Formula  System  Method  Remark  Al 2p3/2 core-level shift with respect to the substrate line [eV]
clean α-Al₂O₃(0001)  surface Al atom (bonded to 3 O, and to Cl of the adsorbate; 0.7 Å above the adsorbate-free surface's top heavy atom) beside intact adsorbed MoOCl4, at a coverage of 0.73/nm²  HSE06 ΔSCF on r2SCAN+rVV10 geometries  its lab check passed, but had no case like this; partly dissociated, with a bond stretched by over 18%; a bond of the surface opens  0.70